{"formula": "MgZnO2 (Pmc21) with 6.25% of the Mg sites occupied by Ga (1.3×10²¹ cm⁻³)", "case": "ordered alloy, periodic array of neutral dopants, at the undoped r2SCAN lattice, no spin-orbit coupling", "xc": "HSE06 on r2SCAN geometries", "remark": "this method missed its lab check", "Drude optical mass parallel to a for the undoped host bands rigidly filled with the same number of conduction electrons [mₑ]": 0.480, "electron optical effective mass along b from the rigid bands of the pristine host at equal carrier density [mₑ]": 0.496, "Drude effective mass in the c direction of the dopant-free host with the same number of electrons in rigid bands [mₑ]": 0.488}